Calculated properties

[PBE] monoclinic ordered In0.125Al0.875N in #6, at the lattice parameters of GaAl7N8: static permittivity = 8.8
[PET-OMat-S (machine-learned potential)] rhombohedral AuScTe2 (gold scandium telluride) in #160: elastic constant C44 = 1.57 GPa, Poisson's ratio (Hill average) = 0.365, longitudinal speed of sound in a polycrystal = 1.751 km/s, transverse speed of sound in a polycrystal = 0.809 km/s, elastic Debye temperature = 83.63 K
[PBEsol] tetragonal Ca2FeSnO6 (calcium iron tin oxide) in #123, at the lattice parameters of Sr2FeSnO6: net moment = 0.34 μB/atom
[PBEsol] orthorhombic TiNbO4 (titanium niobium oxide) in #65: longest distance from Ti to its first shell of neighbours = 1.988 Å
[PBE+D3(BJ)] hexagonal NbSeTe in #186: density of states within about 0.2 eV of the Fermi level = 0.999 states/eV per atom, shear modulus (Hill average) = 22.89 GPa, Young's modulus (Hill average) = 58.84 GPa, elastic constant C11 = 120.0 GPa, elastic constant C12 = 39.13 GPa, elastic constant C13 = 9.29 GPa
[LDA] hexagonal indium monosulfide in #187, +3% (0001) biaxial strain: energy relative to the unstrained cell = 13.04 meV/atom, mean in-plane stress, positive in tension = 2.649 GPa
[rVV10] trigonal ordered W0.25Mo0.75Se0.5Te1.5 in #156, uniaxial strain ∥ [0001]: -0.75%: lattice constant a = 3.538 Å, lattice constant c = 27.76 Å, density = 7.702 g/cm³, mean distance to the nearest neighbour = 2.705 Å, shortest distance from W to its first shell of neighbours = 2.605 Å, longest distance from W to its first shell of neighbours = 2.764 Å
[PBE] orthorhombic Co-Pt-Cu compound CoPt2Cu in #47: calculated band gap = 0.00 eV